MnP-type platinum monogermanide was studied in DFT (PBEsol), where its bulk modulus K equals 168 GPa.
a cubic Re3Al(211) slab (Pm-3n) was studied in DFT (PBEsol), where its surface energy γ equals 2.44 J/m^2.